With DFT-PBE, we obtain for monoclinic ordered FeSe0.5S1.5 (Pm, #6) a formation energy referenced to the Pnnm phases of FeS2 and FeSe2 of 22.49 meV/atom.